{"formula": "ferroelectric lithium niobate", "expt.": "electronic permittivity = 4.5 (single crystal, at 1060 nm, square of refractive index at 1.06 um)", "xc": "HSE06 hybrid DFT", "high-frequency dielectric constant": 4.52, "lowest zone-center optical phonon frequency [cm⁻¹]": 154, "highest zone-centre phonon wavenumber with the longitudinal-optical (LO) correction [cm⁻¹]": 915}
{"formula": "Al12W5N13", "sg": "I-4m2", "xc": "r2SCAN meta-GGA", "shear modulus [GPa]": 129, "E-modulus [GPa]": 326}
{"formula": "Be1 Mg1 Si1", "sg": "F-43m, no. 216", "xc": "r2SCAN meta-GGA", "bulk modulus B0 [GPa]": 81}
{"formula": "N8 Si5 Sr2", "sg": "Cc, no. 9", "case": "temperature: 300", "xc": "Boltzmann equation in the hybrid HSE06", "HSE06-BTE ⟨κl⟩ at 300 K [W/mK]": 9.53, "smallest eigenvalue of κ_lat (HSE06, phonon BTE, T = 300 K) [W/mK]": 7.79, "κL,max/κL,min at 300 K (HSE06, BTE)": 1.38, "HSE06 mean relative line width of the phonon modes at 300 K from the Peierls-Boltzmann equation [%]": 0.81, "wave-like tunneling fraction of κL at 300 K from the Boltzmann transport equation with HSE06 [%]": 5.42}
{"formula": "Al1 W3", "sg": "Pm-3n, no. 223", "xc": "r2SCAN meta-GGA", "shear modulus [GPa]": 155, "E-modulus [GPa]": 390}
{"formula": "Cs3 F16 O2 P3", "sg": "P-1, no. 2", "xc": "r2SCAN+rVV10", "magnetization M [μB/atom]": 0.0}
{"formula": "tricalcium tungstate (Ca3WO6)", "sg": "Pc, no. 7", "case": "(0 0 1) surface plane", "xc": "r2SCAN+U", "remark": "may be polar", "surface formation energy [J/m2]": 1.2}
{"formula": "Mo1 Nb1 Sb2 Te5 Ti1", "sg": "Cm, no. 8", "xc": "r2SCAN+rVV10", "formation energy per atom [eV/atom]": -0.4}
{"formula": "magnesium orthogermanate (Mg2GeO4)", "sg": "I-42d, no. 122", "expt.": "Mg2GeO4 (phase not stated): bulk modulus = 179 GPa", "xc": "r2SCAN, Reuss's bound at 300 K", "r2SCAN-calculated K_Reuss at 300 K [GPa]": 100.8}
{"formula": "Al1 As4 Ga1 Hg1 Si1", "sg": "I-4, no. 82", "xc": "r2SCAN meta-GGA", "calculated density [g/cc]": 5.54, "signed distance to the hull of all other phases (positive above) [meV/atom]": 53, "E_coh [eV/atom]": 3.14}
{"formula": "Be3SiAs2Te2", "sg": "P-4m2", "xc": "r2SCAN meta-GGA", "shear modulus [GPa]": 52, "E-modulus [GPa]": 126}
{"formula": "Al1 Ru2 Si1", "sg": "Fm-3m, no. 225", "xc": "r2SCAN meta-GGA", "inverse absorption coefficient α⁻¹ at 30.4 nm from time-dependent density functional theory [nm]": 29.8, "inverse absorption coefficient α⁻¹ at 58.4 nm from time-dependent density functional theory [nm]": 6.9, "TD-DFT reflectivity R at λ = 30.4 nm [%]": 0.79, "TD-DFT reflectivity R at λ = 58.4 nm [%]": 30.0}
{"formula": "Ag2 Ge1 Mg1 Te4", "sg": "I-4, no. 82", "case": "(1 1 0) surface plane", "xc": "r2SCAN+rVV10", "surface formation energy [J/m2]": 0.5}
{"formula": "calcium pyroniobate (Ca2Nb2O7)", "sg": "P21, no. 4", "xc": "r2SCAN meta-GGA", "bulk modulus B0 [GPa]": 124}
{"formula": "nitrogen trifluoride (NF3)", "sg": "P63mc, no. 186", "case": "(10-10) surface plane", "xc": "r2SCAN+rVV10", "VBM depth below vacuum [eV]": 9.0}
{"formula": "O6 Ta1 V2", "sg": "P1, no. 1", "xc": "HSE06 hybrid DFT", "remark": "without scattering by spins", "lattice contribution to the a-axis thermal conductivity at 300 K (HSE06 + BTE) [W/mK]": 10.91, "HSE06-BTE κl ∥ b at 300 K [W/mK]": 9.15, "component of the lattice thermal conductivity tensor along c at 300 K (DFT-HSE06, BTE) [W/mK]": 11.02, "isotopically pure mean κL at 300 K (HSE06, BTE) [W/mK]": 10.21, "κph at 300 K along the most thermally conductive direction, from the BTE at the HSE06 level [W/mK]": 11.37}